Q: What does r²SCAN give for BiScS$_{3}$ (space group R3c)?
A: The bulk modulus B is 63 GPa.

Q: What does r²SCAN give for La$_{2}$Pd$_{3}$Au$_{4}$ (101) (space group Fmmm)?
A: The surface energy γ is 1.1 J m⁻².

Task: estimate the G0W0 from r2SCAN result for tialite (Al$_{2}$TiO$_{5}$).
Answer: calculated smallest direct gap from G0W0 with spin-orbit coupling 5.96 eV and calculated energy of the minimum direct gap above E$_{g}$ in G₀W₀ with SO coupling 0.23 eV

Q: What does r²SCAN give for MnCo$_{4}$Ga$_{5}$ (space group P4/mmm)?
A: The volume per atom is 12 Å^3/atom.

Task: estimate the r²SCAN result for AuIn$_{3}$O$_{6}$ (110) (space group P-1).
Answer: E$_{vac}$ − E$_{VBM}$ 6.5 eV

Task: estimate the r²SCAN result for ScMn$_{2}$Al$_{5}$ (116) (space group I4/mmm).
Answer: surface energy γ 1.6 J m⁻²

Task: estimate the r2SCAN+U+rVV10 result for PbCuF$_{6}$ (space group P-1).
Answer: largest atomic magnetic moment 0.82 Bohr magnetons, volume magnetization μ$_{0M}$ 0.00 T and energy advantage of parallel spin alignment over the best alternative arrangement -1 meV per magnetic atom

Task: estimate the r²SCAN result for Cu$_{2}$CdSiTeS$_{3}$ (space group Cm).
Answer: bulk modulus B 71 GPa